Simulation summary

Calculations on an O atom (bonded to S, and to Co of the surface) of intact adsorbed MeSO3H on clean Co(0001) surface (coverage 1.19 × 10¹⁴ cm⁻²) with PBEsol ΔSCF on r2SCAN+rVV10 geometries (remark: its lab check passed, but had no case like this; at best metastable, as a reacted form is lower) yield a BE(O 1s) relative to the Fermi edge with single-line experimental calibration of 532.17 eV.
Calculations on the aqueous cleavage of the B-O bond of B(OH)2-OSi(OH)3 (a cluster model of borosilicate glass) by F⁻ (4 further explicit waters, etchant at 1 mol/L, associative path) with LC-ωPBE-D3(BJ)/SMD//B3LYP-D4 (remark: this method missed its lab check; the change with temperature is unreliable) yield a per-bond log10 TST rate (rate in s⁻¹) for 1 M etchant at T = 80 °C of 2.1.
Calculations on the reaction HCOOH* → HCO* + OH* on Ir(111) precovered with 1.9 hfac per nm² (1.61 nm² cell, hfac: hexafluoroacetylacetonate) with RPBE//rev-vdW-DF2 (remark: any barrier to entering the layer is left out) yield a transition-state energy referenced to the vapor-phase reactant of 1.30 eV.
With DFT (r2SCAN), we obtain for an O atom (neighbours Zn at 1.93 Å (which has 4 O), Zn at 1.97 Å (4 O), Zn at 2.14 Å (5 O), Zn at 2.24 Å (4 O); 2.74 Å from the defect) at interstitial H (charge -1; as H on metal; nearest metals Zn at 1.6 Å, Zn at 1.7 Å, Zn at 2.3 Å, Zn at 2.5 Å and Ga at 2.9 Å) in a-Ga-Zn-O (cation ratio Ga:Zn = 1:2) (remark: not checked against measurements; a learned potential made the glass; usually not the lowest form at this charge; without the cell's charged background, about 0.2 eV higher per unit of positive charge; with the core hole its sign may differ) an initial-state O 1s binding energy relative to the average for oxygen in the defect-free film of -0.56 eV and an O 1s binding energy shift without final-state effects, relative to the same atom in the absence of the defect of -0.47 eV.
Calculations on vacancy diffusion on the O sublattice along the (100) twin boundary of monoclinic ZrO$_2$ (net charge 0 e) with DFT (r2SCAN) (remark: this method missed its lab check; not relaxed in its magnetic state) yield an E$_{segr}$ vs the same defect in bulk ZrO$_2$ (<0 = bound) of 0.04 eV.
With hybrid DFT (HSE06), we obtain for a near-interface N vacancy with incorporated Cl in the Si$_3$N$_4$/Si(001) stack (at a depth of 0.1 Å in the Si from interface 1) (remark: one site in one model) a total spin magnetisation in charge state -2 of 0.00 μB, a shortest interatomic distance from the Cl atom to a bonded neighbour, Si, charge state -2 of 2.102 Å and a net atomic charge on the Cl atom from IAO population analysis, charge state -2 of -0.28 e.
Calculations on an O dangling bond (backed by one Si) near the interface of SiO2 on Si(001) (model 3) (5.3 Å into the amorphous SiO2 from interface 1, total charge 0, reaction: O-H + H′2 → O-H′ + HH′) with RPBE (remark: one path at one site in one model; the same calculation in HSE06 missed its lab check) yield an initial-state energy relative to the isolated neutral passivated site and gas-phase H$_2$ of 0.37 eV and an energy of the transition state with respect to a lone neutral passivated site and a free H$_2$ molecule of 2.98 eV.
Calculations on gaseous BMe2(NMe3) (name: dimethyl(trimethylamine)boron) with binary-encounter-Bethe (BEB) theory on G0W0 levels//ωB97X-D3(BJ) (remark: this method missed its lab check) yield a total electron ionization (EI) cross-section maximum of 21.4 Å².
Calculations on the etch step (*Si)2(*SiH)SiF + HF(g) + H2O(g) → (*Si)(*SiH)SiF2 + *SiH + H2O(g) (HF breaking the Si-Si back bond, with H2O as the proton's relay; doped with As; As in place of a subsurface Si, two bonds from the site) on (2×1)-reconstructed Si(100) surface with each dimer atom capped by a single H (1.18 nm² surface cell) with transition-state theory on RPBE//r2SCAN+rVV10 (remark: r2SCAN+rVV10 missed its lab check on barriers; a lower path may exist; a state is metallic, and so sensitive to the k-mesh; for very heavy doping, and the dopant's effect is uncertain by about 0.1 eV) yield a common logarithm of the rate coefficient in s⁻¹ for crossing the barrier from the adsorbed state at 25 °C of -9.6.
Calculations on a H–Mg defect pair (H$_{i}$–Mg$_{Al}$) in AlN (charge +1, spin 1/2, about Cs symmetry, nucleus: Al with 4 N at 1.89 Å, 2.9 Å from the atom with the most spin) with hybrid DFT (HSE06) (remark: rough, as it's sensitive to the k-mesh; the isotropic part lacks core polarization) yield a smallest-magnitude principal component of A(²⁷Al) of 7.46 MHz, a ²⁷Al principal hyperfine constant A$_{ii}$ (middle in magnitude) of 7.50 MHz and a principal ²⁷Al hyperfine coupling of largest magnitude of 8.81 MHz.
With DFT (r2SCAN), we obtain for an ordered alloy with Bi substituting for 1 of 8 P atoms in InP (F$\bar{4}$3m) (neutral In$_8$P$_7$Bi supercell, space group F$\bar{4}$3m, uniaxial tension along [111], all other stress components relaxed) a volume strain ε$_V$ in tension at ε = 1% of 0.6 %, a volume strain ε$_V$ in tension at ε = 2.5% of 1.4 %, a volume strain ε$_V$ in tension at ε = 5% of 2.9 %, a volume strain ε$_V$ in tension at ε = 7.5% of 4.4 %, a volume strain ε$_V$ in tension at ε = 10% of 6.2 % and a volume strain ε$_V$ in tension at ε = 12.5% of 8.2 %.
With LAK on r2SCAN geometries, we obtain for an O atom (bonded to 2 In and 2 Zn; 3.92 Å from the defect) at an O vacancy with one H 3.1 Å away (charge -1; as H on metal; the missing O was bonded to 2 Ga and 1 Zn; the metals nearest to the vacant site are In at 1.8 Å, Zn at 2.1 Å, Ga at 2.7 Å, In at 3.0 Å and Ga at 3.1 Å) in amorphous In-Ga-Zn oxide (In:Ga:Zn = 1:1:2) (remark: such values missed their lab check; a learned potential made the glass; it may ionize in a larger cell; metals trap two of the electrons, and in HSE06 such forms are almost never as stable as charge +1) a ¹⁷O NMR quadrupolar coupling parameter C_Q of 1.03 MHz.
With DFT (r2SCAN), we obtain for an O atom (bonded to 1 Ga and 3 Zn; 3.44 Å from the defect) at interstitial H (charge -1; as a hydroxyl; nearest metals Zn at 2.4 Å, Ga at 2.5 Å, Ga at 2.6 Å, Zn at 2.7 Å and Ga at 3.0 Å) in a-Ga-Zn-O (cation ratio Ga:Zn = 1:1) (remark: such values missed their lab check; a learned potential made the glass; metals trap two of the electrons; includes a lasting rearrangement of the glass) a ¹⁷O NMR quadrupolar coupling parameter C_Q of -3.35 MHz and an EFG tensor asymmetry of 0.80.
Calculations on an O atom (bonded to 4 In at 2.02 to 2.25 Å) in a-In-Zn-O (cation ratio In:Zn = 2:1) (quenched structure 8, no defects) with HSE06 on r2SCAN geometries (remark: such values missed their lab check; a learned potential made the glass) yield a ¹⁷O NMR quadrupolar coupling parameter C_Q of -1.27 MHz.
Calculations on Be interstitial migration in rhombohedral perovskite AlLaO$_3$ (path: the lowest for long-range travel, charge +2) with hybrid DFT (HSE06) (remark: rough, as the host's stress is far from linear; a rival form or path lies close; not checked against measurements) yield a lowest eigenvalue of the saddle-point elastic dipole tensor relative to the orientation-averaged ground state (positive for lattice expansion) of -13.6 eV, an intermediate principal component of the activation elastic dipole, saddle point minus orientation-averaged ground state (positive if it expands the crystal) of -0.5 eV and a highest principal value of the activation elastic dipole tensor (saddle point minus orientation-averaged ground state, positive for expansion) of 20.6 eV.
Calculations on the elementary step Co(CH$_2$CHCH$_2$)(CO)$_3$* → Co(CO)$_3$* + CH$_2$CHCH$_2$* over the Si termination of CoSi$_2$(111) covered by an additional 16.1 Si atoms per nm² (surface cell area 1.49 nm²) with harmonic transition-state theory on optB88-vdW//rev-vdW-DF2 (remark: the same calculation in rev-vdW-DF2 missed its lab check on clean surfaces' barriers; may be too fast, as any rise to the separated fragments isn't counted) yield a log10 k$_{fwd}$ (s⁻¹) at 200 °C of 1.5, a log10 k$_{fwd}$ (s⁻¹) at 300 °C of 3.6, a log10 k$_{fwd}$ (s⁻¹) at 400 °C of 5.1 and a log10 of the reactive uptake coefficient per gas-surface collision at T = 300 °C of -5.9.